Computed values

surface reaction BH$_{3}$(ads) + F(ads) → BH$_{2}$(ads) + HF(ads) on Ir(111); harmonic transition-state theory on RPBE//rev-vdW-DF2; log10 of the forward rate constant in s⁻¹ at 200 °C, per site at unit coverages 8.1; log10 of the forward rate constant in s⁻¹ at 300 °C, per site at unit coverages 9.0; log10 of the forward rate constant in s⁻¹ at 400 °C, per site at unit coverages 9.6; base-10 logarithm of the per-site reverse rate constant in s⁻¹ at 300 °C and unit coverages 6.1
reaction Ru(tmm)(CO)3* → Ru(CO)3* + tmm* on Ru(0001) precovered with 10.1 O per nm², 1.59 nm² cell, tmm: trimethylenemethane; harmonic transition-state theory on r²SCAN+rVV10//rev-vdW-DF2 (remark: the same calculation in rev-vdW-DF2 missed its lab check on clean surfaces' barriers; the barrier may be far too high, as the path may not begin at the reactant's lowest pose; DFT didn't follow the whole path; may be too fast, as any rise to the separated fragments isn't counted); log10 of the forward rate coefficient in s⁻¹ at 200 °C -7.0; log10 of the forward rate coefficient in s⁻¹ at 300 °C -3.3; log10 of the forward rate coefficient in s⁻¹ at 400 °C -0.8; log10 of the unblocked reaction probability per gas-surface encounter at 300 °C (no blocking by the layer) -5.0
the reaction AlH(CH3)2F* + TiF3* → Al(CH3)2F* + TiHF3* on Al-terminated Al3Ti(110); harmonic transition-state theory on r²SCAN+rVV10//rev-vdW-DF2 (remark: the same calculation in rev-vdW-DF2 missed its lab check on barriers; may include the slab's own magnetism); log10 of the forward rate constant in s⁻¹ at 200 °C, per site at unit coverages 8.5; log10 of the forward rate constant in s⁻¹ at 300 °C, per site at unit coverages 9.2; log10 of the forward rate constant in s⁻¹ at 400 °C, per site at unit coverages 9.7
O$_{2}$_ad → 2 O_ad on Rh(111) with a preadsorbed O layer of 9.9 atoms nm⁻², slab area 1.01 × 10⁻¹⁴ cm² per cell; harmonic transition-state theory on r²SCAN+rVV10//rev-vdW-DF2 (remark: the same calculation in rev-vdW-DF2 missed its lab check on clean surfaces' barriers; the layer rearranges into a higher form than its reference, and a lower one may exist; the search may have missed a lower arrangement of the layer; the slab's lower magnetic state isn't used); log10 of the forward rate coefficient in s⁻¹ at 200 °C 6.4; log10 of the forward rate coefficient in s⁻¹ at 300 °C 7.5; log10 of the forward rate coefficient in s⁻¹ at 400 °C 8.3; base-10 logarithm of the per-site reverse rate constant in s⁻¹ at 300 °C and unit coverages -6.3
WBr$_{2}$* dissociation to WBr* + Br* at the (110) surface of tungsten; harmonic transition-state theory on r²SCAN+rVV10//rev-vdW-DF2 (remark: the same calculation in rev-vdW-DF2 missed its lab check on barriers); log10 of the forward rate coefficient in s⁻¹ at 200 °C 8.1; log10 of the forward rate coefficient in s⁻¹ at 300 °C 8.9; log10 of the forward rate coefficient in s⁻¹ at 400 °C 9.5; base-10 logarithm of the per-site reverse rate constant in s⁻¹ at 300 °C and unit coverages 7.9
CH$_{3}$CH* dissociation to CH$_{2}$CH* + H* at the (110) surface of molybdenum; harmonic transition-state theory on RPBE//rev-vdW-DF2; log10 of the forward rate coefficient in s⁻¹ at 200 °C 11.4; log10 of the forward rate coefficient in s⁻¹ at 300 °C 11.7; log10 of the forward rate coefficient in s⁻¹ at 400 °C 11.9; base-10 logarithm of the per-site reverse rate constant in s⁻¹ at 300 °C and unit coverages 5.9
reaction Al(C2H5)(Cp)* → Al(C2H5)* + (Cp)* on Al/Ir-terminated IrAl(110); harmonic transition-state theory on optB88-vdW//rev-vdW-DF2 (remark: the same calculation in rev-vdW-DF2 missed its lab check on barriers; the barrier may be too low, as DFT didn't follow the whole path); log10 of the forward rate coefficient in s⁻¹ at 200 °C 0.7; log10 of the forward rate coefficient in s⁻¹ at 300 °C 3.0; log10 of the forward rate coefficient in s⁻¹ at 400 °C 4.5; base-10 logarithm of the per-site reverse rate constant in s⁻¹ at 300 °C and unit coverages 2.7
reaction Si2Cl6* → 2 SiCl3* on Ni/Si-terminated NiSi(111) precovered with 2.6 Si per nm², slab area 1.16 × 10⁻¹⁴ cm² per cell; harmonic transition-state theory on r²SCAN+rVV10//rev-vdW-DF2 (remark: the same calculation in rev-vdW-DF2 missed its lab check on clean surfaces' barriers; only an estimate, as no saddle converged; may be too fast, as any rise to the separated fragments isn't counted); log10 of the forward rate coefficient in s⁻¹ at 200 °C -1.1; log10 of the forward rate coefficient in s⁻¹ at 300 °C 1.4; log10 of the forward rate coefficient in s⁻¹ at 400 °C 3.2; common logarithm of the reaction probability per molecule striking the surface from the gas at 300 °C -11.1
the reaction SiBr2I2* → SiBr2I* + I* on Si-terminated C54-TiSi2(111); harmonic transition-state theory on r²SCAN+rVV10//rev-vdW-DF2 (remark: the same calculation in rev-vdW-DF2 missed its lab check on barriers); log10 of the forward rate coefficient in s⁻¹ at 200 °C 10.1; log10 of the forward rate coefficient in s⁻¹ at 300 °C 10.7; log10 of the forward rate coefficient in s⁻¹ at 400 °C 11.0; base-10 logarithm of the per-site reverse rate constant in s⁻¹ at 300 °C and unit coverages 0.0; common logarithm of the reaction probability per molecule striking the surface from the gas at 300 °C -1.7
reaction Pt(CH3)(Cp)* → Pt(Cp)* + CH3* on Si-terminated PtSi(011) (axes b < a < c); harmonic transition-state theory on rev-vdW-DF2 (remark: this method missed its lab check on barriers; the surface itself rearranges; the saddle is mainly another motion than the bond's breaking); log10 of the forward rate coefficient in s⁻¹ at 200 °C 9.6; log10 of the forward rate coefficient in s⁻¹ at 300 °C 10.2; log10 of the forward rate coefficient in s⁻¹ at 400 °C 10.6
dissociation of SiI$_{2}$CH$_{3}$* into SiICH$_{3}$* and I* on the Si-terminated TiSi(210) surface (lattice parameters b < c < a); harmonic transition-state theory on r²SCAN+rVV10//rev-vdW-DF2 (remark: the same calculation in rev-vdW-DF2 missed its lab check on barriers); log10 of the forward rate coefficient in s⁻¹ at 200 °C 12.1; log10 of the forward rate coefficient in s⁻¹ at 300 °C 12.2; log10 of the forward rate coefficient in s⁻¹ at 400 °C 12.3; base-10 logarithm of the per-site reverse rate constant in s⁻¹ at 300 °C and unit coverages 12.3
surface step AlH(CH$_{3}$)$_{2}$Cl* + CoCl* → AlH(CH$_{3}$)Cl* + Co(CH$_{3}$)Cl* on the Al/Co-terminated (110) face of CoAl; harmonic transition-state theory on rev-vdW-DF2 (remark: this method missed its lab check on barriers; the program warned about an electronic state; a lower minimum lies just before the saddle; only an estimate, as no saddle converged; further bonds break past the saddle); log10 of the forward rate constant in s⁻¹ at 200 °C, per site at unit coverages 4.7; log10 of the forward rate constant in s⁻¹ at 300 °C, per site at unit coverages 5.8; log10 of the forward rate constant in s⁻¹ at 400 °C, per site at unit coverages 6.7